Simulation summary

With LC-ωPBE-D3(BJ)/SMD//B3LYP-D4, we obtain for the aqueous cleavage of the Si-O bond of Si(NH2)3-OSiH3 (a cluster model of silicon oxynitride) by HO2⁻ (keeping its O-O bond) (3 further explicit waters, etchant at 1 mol/L, associative path) (remark: this method missed its lab check) a Gibbs energy of the third intermediate relative to the separated reactants (adduct, 25 °C) of 16.0 kJ/mol, a Gibbs energy of the fourth transition state relative to the separated reactants (Si-O breaks, 25 °C) of 57.4 kJ/mol and a Gibbs energy of the product complex relative to the separated reactants (25 °C) of 5.6 kJ/mol.

Calculations on an O atom (bonded to 3 In and 1 Zn at 1.94 to 2.28 Å) in amorphous InGaZnO_x (In/Ga/Zn molar ratio 5/1/3) (defect-free, quenched sample 6) with HSE06 on r²SCAN geometries (remark: such values missed their lab check; a learned potential made the glass) yield a quadrupole coupling C_Q of ¹⁷O of -1.77 MHz.

Calculations on Ag (Fm-3m) (in tension along [211], other stresses relaxed) with r2SCAN meta-GGA yield a transverse strain (perpendicular to the load and to [01-1], at 1% tensile strain) of -0.3 %, a transverse strain (perpendicular to the load and to [01-1], at 2.5% tensile strain) of -0.7 %, a transverse strain (perpendicular to the load and to [01-1], at 5% tensile strain) of -1.5 % and a transverse strain (perpendicular to the load and to [01-1], at 7.5% tensile strain) of -2.5 %.

With ωB97M-V/SMD//B3LYP-D4, we obtain for the reaction in which HCl cleaves the Mo–N bond of MoO2(OH)-NHMoO2OH, a model fragment of an oxidised molybdenum nitride surface, in an aqueous medium (3 further explicit waters, etchant at 1 mol/L, its parts already together, a path on which the metal first binds the new group) (remark: this method missed its lab check; the metal has fewer neighbors than in many solids, so may react far more easily than its film; the metal may hold too few waters; ωB97M-V's barriers on metals are below measured ones; forms with a further bridge, which can be much lower, were left out) a gas-phase electronic part of the Gibbs energy barrier at 25 °C of -9.3 kJ/mol, a continuum solvation part of the Gibbs energy barrier at 25 °C of 42.4 kJ/mol, a zero-point part of the Gibbs energy barrier at 25 °C of -8.1 kJ/mol, a thermal enthalpy part of the Gibbs energy barrier at 25 °C of -2.8 kJ/mol and an entropic (-TΔS) part of the Gibbs energy barrier at 25 °C of 4.8 kJ/mol.